* orthorhombic MgCd2SSe2 (space group Imm2), -2.4% biaxial strain in the (001) plane: AM05 volume 26.1 Å³ per atom